Simulation summary

DFT (PBEsol) predicts that Ga2B3N5 (Cm) ((010) biaxial strain, ε = -0.75%) has an energy relative to the unstrained cell of 2.084 meV/atom and a mean in-plane stress, positive in tension of -5.468 GPa.
rev-vdW-DF2 gives Mo4S3SeTe4 (P3m1) ((0001) biaxial strain, ε = -1.5%) an energy relative to the unstrained cell of 6.631 meV/atom and a mean in-plane stress, positive in tension of -3.230 GPa.
PET-MAD-S 1.6 (machine-learned potential) gives Zr2Ti4GeAs2 (Amm2) (+3% biaxial strain in the (001) plane) an energy relative to the unstrained cell of 19.64 meV/atom and a mean in-plane stress, positive in tension of 5.800 GPa.
MACE-MPA-0 (machine-learned potential) predicts that HfZr2NiSi4 (Pm) (-2.25% biaxial strain in the (010) plane) has an energy relative to the unstrained cell of 11.58 meV/atom and a mean in-plane stress, positive in tension of -5.174 GPa.